Simulation summary

| Crystal | Space group | Method | Remark | Heat of formation [eV/atom] |
|---|---|---|---|---|
| Sn3Ge3P5N3 | P-6 | RPBE | doubtful: it includes the strain energy of another functional's geometry | 0.50 |
| ScBa2Cu3O7 | Pmmm | MACE-MPA-0 (machine-learned potential) | - | -1.89 |
| Al2NP | P3m1 | PBE | - | -0.69 |
| TaVO5 | Pm | LDA | - | -2.98 |